First-principles data

## LaSbTe (I4/mmm), 121Sb nuclear gamma resonance (NGR) spectrum
r2SCAN+rVV10 results
δ(Sb) relative to InSb: -1.23 mm/s
e²qQ for Sb: 20.80 mm/s
principal EFG component V<sub>zz</sub> at the Sb site: -47.4 ×10²¹ V/m²
EFG asymmetry parameter η at the Sb site: 0.20

## Ba2Sn2Sb2P (C2/m), 121Sb Mössbauer spectrum
r2SCAN+rVV10 results
δ(Sb) relative to InSb: -0.39 mm/s
e²qQ for Sb: 9.88 mm/s
principal EFG component V<sub>zz</sub> at the Sb site: -22.5 ×10²¹ V/m²
EFG asymmetry parameter η at the Sb site: 0.27